Calculated properties

gaseous RhI4, name: rhodium tetraiodide | CCSD(T)//ωB97X-D3(BJ) (remark: not checked against measurements; a ground state's spin is unsure; this method's vertical and adiabatic electronic energies are in an impossible order, so at least one is poor) | adiabatic ionization energy (AIE) including structural rearrangement of the cation 8.68 eV
the reactant complex of the gas-phase oxidative addition Pt(CH3)2(cod) + HF → PtH(CH3)2(cod)F, singlet; cod: 1,5-cyclooctadiene | ωB97M-V//ωB97X-D3(BJ) (remark: not checked against measurements) | relative enthalpy at 298 K (vs. separated reactants) -30.8 kJ/mol
GeSe2 glass, reaction Ge-Se + HF → Ge-F + H-Se of one molecule with one Ge-Se bond, in the product for a single 2.4 Å bond picked because its product lies low, with 4 Se on the attacked Ge and 2 Ge on the leaving Se at 79° to the bond | r2SCAN+rVV10 (remark: a learned potential made the glass) | Bader charge on the attacked Ge atom 1.37 e | atoms-in-molecules (AIM) net charge of the leaving selenium -0.10 e | Bader effective charge of the F atom originating from the molecule -0.74 e | QTAIM charge of the transferred H atom -0.07 e
ordered Hf0.5Zr0.5O2 (Pc, monoclinic), Mg-H pair (Mg(Hf)–H(i)), spin state with total moment 1 μB for defect charge 0 and 0 μB for defect charge -1, metastable form of the defect at charge -1 | HISS + one-dimensional multiphonon theory with HSE06 coupling (remark: one charge is never the lowest (negative U); the host also self-traps holes; near or past the s-wave limit, so it only shows fast capture; such values missed their lab check badly, and real capture can be far faster) | direct nonradiative multiphonon hole capture cross section at T = 300 K, initial charge state -1 4.9e-13 cm²
Zn(C2H5)2 adsorbed on the (0001) surface of ruthenium precovered with 1.3 hfac per nm², 1.59 nm² cell, hfac: hexafluoroacetylacetonate | rev-vdW-DF2 (remark: an adsorbed state may be short-lived; it may split as it lands) | net atoms-in-molecules (AIM) charge of the adsorbate 0.06 e | work function change upon adsorption, ΔΦ -0.20 eV | harmonic ν_max of the adsorbate 3000 cm⁻¹
In2O3 glass, one He atom, at one cell's bottleneck, in a ring of 5 In and 5 O atoms, centred 1.41 Å from the nearest atom of the undisturbed glass, closest contact He to O 2.04 Å, at the transition state | r2SCAN+rVV10 (remark: a learned potential made the glass; bonds of the glass change) | Bader atomic charge Q(He) -0.04 e | max. glass-atom displacement 1.20 Å | glass deformation energy E_def 0.97 eV
amorphous In-Ga-Zn oxide (In:Ga:Zn = 2:1:3), O atom (bonded to 1 Ga and 3 Zn at 1.96 to 2.03 Å), defect-free, quenched sample 6 | r2SCAN with semicore states (remark: such values missed their lab check; a learned potential made the glass) | ¹⁷O quadrupole coupling constant (C_Q) -3.16 MHz
hydroxylated α-Al2O3(0001) (15.3 bridging OH/nm²), C atom (in a molecule with no bond to the surface; bonded to 3 H and N; one of 4 alike) of intact adsorbed Hf(NEtMe)4, surface concentration Γ = 0.73 nm⁻² | HSE06 ΔSCF on r2SCAN+rVV10 geometries (remark: not checked against measurements) | C 1s binding-energy shift relative to gas-phase Hf(NEtMe)4 (C bonded to 3 H and N), averaged over 4 atoms of this kind -0.80 eV
monoclinic hafnium oxide (P21/c, monoclinic), Zr-Cu pair (Zr(Hf)–Cu(i)), charge 0, spin 1/2, about C1 symmetry, nucleus: Hf with 7 O at 2.07 to 2.27 Å and 1 Cu at 2.72 Å, 3.39 Å from the atom with the most spin | DD-PBE0 on HSE06 geometries (remark: this charge is never the stable one) | Voronoi spin population of the atom 0.079 electrons
clean RuAl(110), ordered monolayer of the alkyne C20H38 (R-C≡CH → RCC* + ½ H2, R = octadecyl), molecular coverage 3.19 nm⁻², 2 per periodic cell | BEEF-vdW on rev-vdW-DF2 geometries (remark: not checked against measurements; r2SCAN+rVV10's magnetism here may be an artefact) | ΔE_rxn per molecule (vs uncoated surface + gas, negative if favourable) -2.60 eV | Φ_bare 4.92 eV
cassiterite (tin dioxide), Ca incorporated on the Sn sublattice (Ca(Sn)), total magnetic moment 3 μB for q = +1 and 2 μB for q = 0 | DD-r2SCAN + one-dimensional multiphonon theory with HSE06 coupling (remark: the spin is unsure; from an extrapolated curve; near or past the s-wave limit, so it only shows fast capture; such values missed their lab check badly, and real capture can be far faster) | direct nonradiative multiphonon hole capture cross section at T = 300 K, initial charge state 0 4.2e-14 cm²
Ge4SeS3 (P-1), Bi on Se's site, an ordered alloy | r2SCAN+rVV10 with HSE06 band edges (remark: a further charge may be stable; this method missed its lab check) | most positive thermodynamically stable charge state 0.00 e | lower end of the stable charge-state range -1 e
amorphous In-Ga-Zn oxide (In:Ga:Zn = 3:2:1), In atom (bonded to 6 O at 2.11 to 2.39 Å), defect-free, quenched sample 4 | LAK on r2SCAN geometries (remark: such values missed their lab check, which had only other elements; a learned potential made the glass) | ¹¹⁵In quadrupolar coupling constant C_Q 242 MHz
the intermediate in the aqueous cleavage of the Si-N bond of Si(CH3)(OH)2-NHSiH3 (a cluster model of SiCN) by H3PO4 with H3O⁺, 3 further explicit waters, etchant at 1 mol/L, its parts already together, associative path; at this point: adduct | B3LYP-D4/C-PCM | d(Si–N) for the bond to the leaving group 2.075 Å
Ni deposited on Ni(111) by thermal ALD, precursor Ni(dmap)2, co-reactant N2H4, doses: 10 Pa for 2 s then 100 Pa for 10 s, with 5 s purges, dmap: 1-dimethylamino-2-propoxide | a mean-field microkinetic model on rev-vdW-DF2 (worse than guessing on published processes) (remark: this model missed its lab check; may miss an oxide, with no Hubbard U; the model has no sink for the precursor's carbon, so any that stays limits growth; saturation is unsure, as dense layers rebuild the surface; self-limited growth) | net GPC (Ni, 300 °C) 12 atoms/nm²
ZrO2(001) (monoclinic, hydroxylated, 7.5 bridging OH/nm²), band of the bend of OH bonded to two Zr (the 2nd highest in wavenumber of 4 such; 3 modes per cell) at the reacting site after the step O-H* + HfCl4 → O-HfCl3* + HCl, 1.1 nm² per periodic cell | r2SCAN+rVV10 (remark: not checked against measurements; the product may have lower forms) | per-cell infrared absorption intensity for light polarized normal to the surface 0.9 km/mol